HSE06 predicts that Nb substituting for Ti (site 1 of 2) in Ti3Rh2NiGaAl2 [Amm2] (11.1% Nb) has a density of states N(E) averaged over approximately E_F ± 0.4 eV of 0.252 states/eV per atom.
rev-vdW-DF2 predicts that Y3Ag2Ga [No. 123] has a density of states N(E) averaged over approximately E_F ± 0.4 eV of 0.798 states/eV per atom.
LDA gives Sn substituting for Al in NiAs-type AlP [P63/mmc] (1 in 36) a density of states N(E) averaged over approximately E_F ± 0.4 eV of 0.198 states/eV per atom.
HSE06 gives neutral manganese on the silicon site (Mn_Si) in YMn4Si2 [No. 65] (supercell of 28 atoms) a density of states N(E) averaged over approximately E_F ± 0.4 eV of 0.394 states/eV per atom.
HSE06+D3(BJ) predicts that Ta2W3S10 [No. 8] has a density of states N(E) averaged over approximately E_F ± 0.4 eV of 0.225 states/eV per atom.
vdW-DF2 predicts that a neutral vacancy on the tellurium sublattice (V_Te) (site 2 of 2) in Sn2S3Te [No. 1] (supercell of 24 atoms) has a density of states N(E) averaged over approximately E_F ± 0.4 eV of 0.176 states/eV per atom.
LDA predicts that a neutral vacancy on the nickel sublattice (V_Ni) (8-fold site) in TiNi3Si4 [No. 26] (supercell of 32 atoms) has a density of states N(E) averaged over approximately E_F ± 0.4 eV of 0.454 states/eV per atom.
vdW-DF gives a copper substitutional on iron (Cu_Fe) (site 3 of 3) in Mn3Fe5 [No. 166] (with 20% copper) a density of states N(E) averaged over approximately E_F ± 0.4 eV of 1.337 states/eV per atom, a near-E_F spin polarization of 3.14 %, a M_tot per cell of 4.865 μ_B and a maximum local spin moment of 1.675 μ_B.
WC predicts that a neutral vacancy on the hafnium sublattice (V_Hf) (site 2 of 3) in Hf5ZrC2N4 [No. 164] (supercell of 36 atoms) has a density of states N(E) averaged over approximately E_F ± 0.4 eV of 0.226 states/eV per atom.
LDA gives Fe2CoPt7Ni4 [No. 99] a density of states N(E) averaged over approximately E_F ± 0.4 eV of 1.419 states/eV per atom, a near-E_F spin polarization of -21.31 % and a maximum local spin moment of 2.693 μ_B.
r²SCAN predicts that Ti2AlN [R3m] has a density of states N(E) averaged over approximately E_F ± 0.4 eV of 0.429 states/eV per atom.
PBEsol predicts that a fluorine substitutional on oxygen (F_O) (site 4 of 8) in NbWV2O8 [No. 8] (on 1 of 24 sublattice sites) has a density of states N(E) averaged over approximately E_F ± 0.4 eV of 0.441 states/eV per atom, a near-E_F spin polarization of 59.24 %, a M_tot per cell of 14.43 μ_B and a maximum local spin moment of 1.566 μ_B.
HISS predicts that BaCaMgZn [No. 216] has a density of states N(E) averaged over approximately E_F ± 0.4 eV of 0.729 states/eV per atom.
r²SCAN+D3(BJ)-ATM predicts that Ag4Cu4PO5 [No. 5] (small pair separation) (remark: doubtful: the cells may be in different spin or electronic states, so their differences needn't come from the stated change) has a density of states N(E) averaged over approximately E_F ± 0.4 eV of 0.141 states/eV per atom, a M_tot per cell of 3.994 μ_B and an energy change ΔE on forming the pair from isolated defects of -2.427 eV.
SG4 predicts that Hf8Ti8Al31Ga [No. 160] has a density of states N(E) averaged over approximately E_F ± 0.4 eV of 0.435 states/eV per atom.
OFR2 predicts that NbSiC2 [No. 31] has a density of states N(E) averaged over approximately E_F ± 0.4 eV of 0.445 states/eV per atom.